DFT results

HSE06 on r²SCAN+rVV10 geometries predicts that monolayer InSe on a polar monolayer of α-In2Se3-type Ga2Te3 (1×1 on 1×1 cells, the polar layer strained to fit, the polar layer's dipole towards InSe, which lies on its fourfold side) (remark: not checked against measurements) has a VBM energy at 0.26 of the Γ→M path referenced to the vacuum level above of -4.434 eV, a fraction of the VBM state localized on layer 1 from the bottom of 100 %, a fraction of the VBM state localized on layer 2 from the bottom of 0.00 %, a conduction band edge at Γ with respect to the vacuum level above the slab of -4.058 eV, a projected weight of the lowest-energy conduction band state on layer 1 from the bottom of 12 % and a projected weight of the lowest-energy conduction band state on layer 2 from the bottom of 88 %. rev-vdW-DF2 predicts that an R-type H-MoTe2 homobilayer with AbA BcB registry (under a vertical pressure of 4 GPa, sites lettered from the bottom, anions in capitals) (remark: not checked against measurements) has a valence band maximum with respect to the top-surface vacuum level of -4.704 eV and a conduction-band minimum (CBM) measured from the upper-surface vacuum level of -4.115 eV.